* iridium(III) fluoride (space group R-3c), (11-20) surface plane, 4.9 Å slab: r2SCAN+SOC E$_{vac}$ − E$_{CBM}$ 5.85 eV
* CdSn4Se5 (space group I4/m), (100) surface, 9.3 Å film: HISS E$_{vac}$ − E$_{CBM}$ 3.60 eV
* FrRbMnF$_{6}$ (space group F-43m), (110) surface plane, 9.4 Å slab: PBEsol E$_{vac}$ − E$_{CBM}$ 4.49 eV
* σ-dinickel diphosphate (space group P2$_{1}$/c), (010) surface plane, 14.7 Å slab: BEEF-vdW (remark: not the ground state) E$_{vac}$ − E$_{CBM}$ 6.26 eV